clean strained Si(001)-(2×1), ε∥ = +1.5%, reaction Si2H6(g) → Si2H5* + H* (dissociative adsorption) at the two atoms of one dimer (bare Si and bare Si), 2.44 nm² surface cell by HSE06-D3(BJ)//r2SCAN+rVV10 (remark: not checked against measurements) => adsorption energy before reaction (negative if bound) -0.82 eV, reaction energy (from the separated reactants to the product) -2.70 eV
m-HfO2(-111) (clean), reaction SiMe2(NMe2)2 → SiMe2(NMe2)* + NMe2* (dissociative adsorption), 1.31 nm² surface cell by ωB97M-V//r2SCAN+rVV10 (remark: not checked against measurements) => adsorption energy before reaction (negative if bound) -2.17 eV, reaction energy (from the separated reactants to the product) -2.20 eV, reaction energy (from the separated reactants to the product, at the best site found) -2.70 eV
4H-SiC(0001), with one OH on each top Si atom, reaction O-H* + HfCl4 → O-HfCl3* + HCl (first ligand exchange), 0.98 nm² cell by ωB97M-V//r2SCAN+rVV10 (remark: not checked against measurements; on the hexagonally stacked one of this polytype's two terraces) => adsorption energy before reaction (negative if bound) -1.27 eV, reaction energy (from the separated reactants to the separated products) -1.21 eV, reaction energy (from the separated reactants to the adsorbed products, before desorption) -1.58 eV, desorption energy of the gaseous product 0.37 eV
SiO2(101) surface (α-cristobalite) bearing 4.9 OH/nm² as single silanols, reaction O-Mo(NtBu)2(NMe2)* + NH3 → O-Mo(NtBu)2(NH2)* + HNMe2 (co-reactant's ligand exchange; following O-H* + Mo(NtBu)2(NMe2)2 → O-Mo(NtBu)2(NMe2)* + HNMe2; the grafted Mo is bonded to one O of the surface), 1.63 nm² surface cell by r2SCAN+rVV10 (remark: not checked against measurements) => adsorption energy before reaction (negative if bound) -0.67 eV, reaction energy (from the separated reactants to the separated products) 0.36 eV, reaction energy (from the separated reactants to the separated products, at the best site found) 0.30 eV, reaction energy (from the separated reactants to the adsorbed products, before desorption) -0.32 eV, desorption energy of the gaseous product 0.68 eV
Cl-covered Si(001)-2×1, reaction Ge2H6(g) + Cl* → GeH3* + GeH3Cl(g) (exchange with a surface group; the two bonds swap partners) at a surface Ge atom next to Si, 2.36 nm² surface cell by RPBE//r2SCAN+rVV10 (remark: not checked against measurements) => adsorption energy before reaction (negative if bound) 0.15 eV, reaction energy (from the separated reactants to the separated products) -0.11 eV, reaction energy (from the separated reactants to the adsorbed products, before desorption) 1.08 eV
hydroxylated monoclinic ZrO2(-111), with 2.3 terminal OH, 2.3 bridging OH and 2.3 H2O per nm², reaction O-H* + HfCl4 → O-HfCl3* + HCl (first ligand exchange), 1.33 nm² supercell by RPBE//r2SCAN+rVV10 (remark: not checked against measurements; includes a rearrangement of the surface; other bonds change too) => adsorption energy before reaction (negative if bound) -0.51 eV
H-capped GaP(001)-2×2, reaction CH3(g) + H* → CH4(g) (abstraction by a radical) at a surface P atom, 1 H atom per dimer, A_cell = 1.18 nm² by RPBE//r2SCAN+rVV10 (remark: not checked against measurements) => adsorption energy before reaction (negative if bound) 0.01 eV, reaction energy (from the separated reactants to the separated products) -1.41 eV, reaction energy (from the separated reactants to the adsorbed products, before desorption) -1.27 eV, desorption energy of the gaseous product -0.14 eV
clean GaN(11-20) surface, reaction In(CH3)3(g) → In(CH3)2* + CH3* (dissociative adsorption; In(CH3)2 goes to the N atom and CH3 to the Ga atom) at two bonded surface atoms (bare Ga and bare N), 1.14 nm² surface cell by r2SCAN+rVV10 (remark: not checked against measurements) => adsorption energy before reaction (negative if bound) -2.00 eV, reaction energy (from the separated reactants to the product) -2.20 eV
otherwise H-covered Si0.75Ge0.25(001)-2×1, strained to the lattice of Si (−1.0%), reaction Ge2H6(g) → GeH3* + GeH3* (dissociative adsorption; GeH3 goes to the Ge atom and GeH3 to the Si atom) at the two atoms of one dimer (bare Si and bare Ge), 2.36 nm² cell by HSE06-D3(BJ)//r2SCAN+rVV10 (remark: not checked against measurements; one random arrangement of the alloy) => adsorption energy before reaction (negative if bound) -0.78 eV, reaction energy (from the separated reactants to the product, at the best site found) -2.61 eV
free sheet of graphene, etch step O3(g) → O (on 2 C) + O2 (near the surface, with no covalent bond to it) (O3 breaking its O-O bond), 1.30 nm² surface cell by r2SCAN+rVV10 (remark: not checked against measurements; its electronic state is in doubt) => adsorption energy before reaction (negative if bound) -0.40 eV, reaction energy (from the separated reactants to the product) -0.89 eV
hydrogen-passivated Ge(100)-2×1 surface with one hydrogen atom on each dimer atom, etch step (*Ge)2GeF2 + HF(g) → (*Ge)GeF3 + *GeH (HF breaking the Ge-Ge back bond; once the site has reacted with 1 HF), 1.28 nm² surface cell by HSE06-D3(BJ)//r2SCAN+rVV10 with a ωB97M-V cluster correction (remark: not checked against measurements) => adsorption energy before reaction (negative if bound) -0.41 eV, reaction energy (from the separated reactants to the product) -0.10 eV
2×1-reconstructed Ge(001), otherwise H-terminated, reaction BH3(g) → BH2* + H* (dissociative adsorption; BH2 goes to the Sn atom and H to the Ge atom) at the two atoms of one dimer (bare Ge and bare Sn), 2.56 nm² surface cell by r2SCAN+rVV10 (remark: not checked against measurements) => adsorption energy before reaction (negative if bound) -1.31 eV, reaction energy (from the separated reactants to the product) -1.46 eV
β-ZrF4(100) bearing one additional ZrF4 unit, ligand transfer F* + Al(CH3)3 → CH3* + AlF(CH3)2, which hands CH3 to the added Zr atom (originally bonded to 6 F), 1.54 nm² surface cell by r2SCAN+rVV10 (remark: not checked against measurements) => adsorption energy before reaction (negative if bound) -1.34 eV, reaction energy (from the separated reactants to the adsorbed products, before desorption) -1.64 eV, reaction energy (from the separated reactants to the separated products, in the surface's lowest form found) 0.24 eV
hydroxylated α-Al2O3(0001) surface (15.3 bridging OH nm⁻²), reaction O-H* + Si(nPr)Cl3 → O-Si(nPr)Cl2* + HCl (first ligand exchange), 1.37 nm² surface cell by ωB97M-V//r2SCAN+rVV10 (remark: not checked against measurements) => adsorption energy before reaction (negative if bound) -0.74 eV, reaction energy (from the separated reactants to the separated products) -0.32 eV, reaction energy (from the separated reactants to the separated products, at the best site found) -0.58 eV, reaction energy (from the separated reactants to the adsorbed products, before desorption) -0.70 eV, desorption energy of the gaseous product 0.39 eV
clean Si(001)-(2×1), reaction PH3(g) → PH2* + H* (dissociative adsorption; PH2 goes to the Si atom and H to the Sb atom) at the two atoms of one dimer (bare Si and bare Sb), 2.36 nm² surface cell by HSE06-D3(BJ)//r2SCAN+rVV10 (remark: not checked against measurements; its electronic state is in doubt; the adsorbed state is at another site) => adsorption energy before reaction (negative if bound) -1.38 eV
fluorinated β-Ga2O3(010) with 11.6×10¹⁴ F/cm², ligand transfer F* + SiHCl(CH3)2 → Cl* + SiHF(CH3)2, which hands Cl to a top Ga atom (originally bonded to 3 F and 2 O), 1.37 nm² surface cell by HSE06-D3(BJ)//r2SCAN+rVV10 (remark: not checked against measurements; the surface is metastable, as it has a lower form) => adsorption energy before reaction (negative if bound) -1.06 eV, reaction energy (from the separated reactants to the adsorbed products, before desorption) -0.51 eV
clean AlN(000-1)-2×2 with Al adatoms, reaction H2(g) → H* + H* (dissociative adsorption; H goes to the Al adatom and H to the N rest atom) at an adatom and the nearest rest atom (bare Al and bare N), 1.00 nm² cell by RPBE//r2SCAN+rVV10 (remark: not checked against measurements) => adsorption energy before reaction (negative if bound) -0.04 eV, reaction energy (from the separated reactants to the product) -2.34 eV
H-precovered Si(001)-(2×1), reaction site excepted, with one Ga atom as the nearest non-bonded top-layer neighbour of like type, reaction B2H6(g) → BH3* + BH3(g) (dissociative adsorption) at the two atoms of one dimer (bare Si and bare Si), no hydrogen adsorbed on gallium, 2.36 nm^2 supercell by HSE06-D3(BJ)//r2SCAN+rVV10 (remark: not checked against measurements) => adsorption energy before reaction (negative if bound) -0.53 eV, reaction energy (from the separated reactants to the separated products) -0.12 eV
Ir(111) clean surface, reaction WCl5 → WCl4* + Cl* (dissociative adsorption), 1.02 nm² surface cell by RPBE//r2SCAN+rVV10 (remark: not checked against measurements) => adsorption energy before reaction (negative if bound) -0.94 eV, reaction energy (from the separated reactants to the product) -1.03 eV
H-covered InP(001)-2×2, reaction Zn(C2H5)2(g) + H* → ZnC2H5* + C2H6(g) (exchange with a surface group; the molecule's C atom bonds to the surface group's H atom, and the rest of the molecule stays on the surface) at a surface P atom, one H on each dimer, 1.39 nm² cell by rev-vdW-DF2//r2SCAN+rVV10 (remark: not checked against measurements) => adsorption energy before reaction (negative if bound) -0.62 eV, reaction energy (from the separated reactants to the separated products) -1.25 eV, reaction energy (from the separated reactants to the adsorbed products, before desorption) -1.49 eV, desorption energy of the gaseous product 0.24 eV
(0001) LaF3, ligand transfer F* + SiCl2(CH3)2 → Cl* + SiFCl(CH3)2, which hands Cl to a top La atom (originally bonded to 9 F), 1.33 nm² surface cell by ωB97M-V//r2SCAN+rVV10 (remark: not checked against measurements) => adsorption energy before reaction (negative if bound) -0.71 eV
uncovered MgO (100) crystal face, etch step Br2(g) → Br (on 1 Mg) + Br (on 1 O) (Br2 breaking its Br-Br bond), 1.41 nm² surface cell by HSE06-D3(BJ)//r2SCAN+rVV10 (remark: not checked against measurements) => adsorption energy before reaction (negative if bound) -0.91 eV
β-Si3N4(0001) functionalized with 6.0 NH2 and 6.0 NH per square nanometer, reaction N-SiH2I* + H → N-SiHI* + H2 (hydrogen abstraction by a radical; following N-H* + SiH2I2 → N-SiH2I* + HI; the grafted Si is bonded to one NH of the surface), 1.50 nm² supercell by HSE06-D3(BJ)//r2SCAN+rVV10 with a ωB97M-V cluster correction (remark: not checked against measurements; no other adsorption site was searched) => adsorption energy before reaction (negative if bound) 0.05 eV
clean Cu(111) surface, etch step CHF3(g) → CHF2 (on 1 Cu) + F (on 3 Cu) (CHF3 breaking its C-F bond), 0.88 nm² surface cell by r2SCAN+rVV10 (remark: not checked against measurements) => adsorption energy before reaction (negative if bound) -0.22 eV, reaction energy (from the separated reactants to the product) 0.05 eV